1. rhombohedral ZrMgGd2O6 (R3, rhombohedral): hybrid DFT (HSE06) (remark: without LO-TO splitting) highest-frequency Γ mode without LO–TO splitting 679 cm^-1
2. orthorhombic CoReB4 (Pmma, orthorhombic), (001) surface plane, NSP calculation: DFT (PBEsol) specific surface energy 2.33 J/m^2
3. trigonal Ti2PtO6 (P-31m, trigonal): DFT (r2SCAN) G-modulus 130 GPa, Young modulus 332 GPa
4. tetragonal LaSrPSe (P4/mmm, tetragonal): hybrid DFT (HSE06) formation enthalpy -1.96 eV atom⁻¹
5. tetragonal AlGaFe (I4mm, tetragonal): DFT (r2SCAN) mean atomic volume 12.9 Å3/atom
6. tetragonal Zn4MgCu4Li6Si5S20 (I-4, tetragonal), (120) surface plane: DFT (r2SCAN) specific surface energy 0.60 J/m^2
7. monoclinic Ga2CdCaBaGeO8 (Pc, monoclinic): hybrid DFT (HSE06) calculated band gap 4.24 eV
8. trigonal Hf6BaKN9 (P312, trigonal): DFT (r2SCAN) ρ 9.16 g cm⁻³, energy above the lowest-energy combination of other phases -20 meV per atom, cohesive energy per atom 6.68 eV atom⁻¹
9. cubic Ir2ScY (Fm-3m, cubic): DFT (r2SCAN) mean atomic volume 18.3 Å3/atom
10. Ni12Ir4Ge10BAs5 (P1), (001) surface, no spin: DFT (r2SCAN) specific surface energy 1.08 J/m^2
11. orthorhombic PtCoP (Pnma, orthorhombic), (302) surface plane, NSP calculation: DFT (r2SCAN) electron work function 5.11 eV
12. rhombohedral Ba3H2Si2O6 (R-3m, rhombohedral): r²SCAN+rVV10 G-modulus 37 GPa, Young modulus 97 GPa
13. cubic NaKCsPO4 (P2_13, cubic): DFT (r2SCAN) formation enthalpy -2.34 eV atom⁻¹
14. rhombohedral YLa2CsTe4 (R-3m, rhombohedral): r²SCAN+rVV10 G-modulus 17 GPa, Young modulus 45 GPa
15. triclinic ordered RbFeSn0.5Si2.5O8 (P1, triclinic): r²SCAN+U ρ 3.22 g cm⁻³, energy above the lowest-energy combination of other phases 75 meV per atom
16. rhombohedral PaAlPb2O6 (R3, rhombohedral): DFT (r2SCAN) formation enthalpy -2.60 eV atom⁻¹
17. GeAs (C2/c): DFT (r2SCAN) formation enthalpy -0.03 eV atom⁻¹
18. trigonal Hf5SiN3 (P3m1, trigonal): DFT (r2SCAN) ρ 12.39 g cm⁻³, energy above the lowest-energy combination of other phases 195 meV per atom, cohesive energy per atom 7.00 eV atom⁻¹, density of states at the Fermi energy 0.30 per eV per atom
19. monoclinic TaBiO4 (P2/c, monoclinic): DFT (r2SCAN) ρ 9.43 g cm⁻³, energy above the lowest-energy combination of other phases 30 meV per atom, cohesive energy per atom 6.00 eV atom⁻¹ [experiment: TaBiO4 (phase not stated): density 9.149 g/cm³ (from XRD lattice parameters)]
20. LaCeScPN5 (Fmmm): DFT (r2SCAN) net spin moment 0.00 μB/atom
21. tetragonal SrO2 (I4/mcm, tetragonal): DFT (r2SCAN) net spin moment 0.00 μB/atom
22. triclinic Tl6SiCS7 (P1, triclinic), NSP calculation: r²SCAN+rVV10 ρ 6.33 g cm⁻³, cohesive energy per atom 3.61 eV atom⁻¹
23. orthorhombic PtMg2Ca (Pnma, orthorhombic), (011) surface plane: DFT (r2SCAN) specific surface energy 0.82 J/m^2
24. LiCuSc2Se4 (Pm), start: r²SCAN: GW (G0W0 from r²SCAN) calculated band gap 1.85 eV
25. orthorhombic ordered Cd0.4Zn0.6Se0.6S0.4 (Cmc2_1, orthorhombic): DFT (r2SCAN) G-modulus 24 GPa, Young modulus 63 GPa
26. hexagonal AlSb3 (P6_3mc, hexagonal), (11-20) surface plane: r²SCAN+rVV10 specific surface energy 0.24 J/m^2
27. cubic Pd2MgSb (Fm-3m, cubic): DFT (r2SCAN) formation enthalpy -0.59 eV atom⁻¹
28. Ni5Zn3GaAs (R3m), (0001) surface: DFT (r2SCAN) (remark: on the second side of (0001), with the saddle 0.20 eV below the gas) H2 dissociation barrier starting from the gas-phase molecule at the r2SCAN level 0 eV
29. monoclinic HfBa23N8F24 (Cm, monoclinic), (20-1) surface plane: DFT (r2SCAN) (remark: may be polar) specific surface energy 0.30 J/m^2
30. monoclinic MoTl2O6 (C2/c, monoclinic): DFT (r2SCAN) ρ 8.39 g cm⁻³, energy above the lowest-energy combination of other phases 9 meV per atom, cohesive energy per atom 4.33 eV atom⁻¹
31. hexagonal Ti2MgB6 (P6/mmm, hexagonal): DFT (r2SCAN) mean atomic volume 8.9 Å3/atom
32. Ba2Pd3Ag14 (R-3m), (10-10) surface: DFT (r2SCAN) specific surface energy 0.95 J/m^2